Computed values

We ran HSE on an In-on-Mg substitution (In_Mg) (next to 3 Se and 1 Te) in Mg2Cd4Se3Te3 (Cm, monoclinic) (1-in-6 replacement) and found that its substitution energy is 2.23 eV.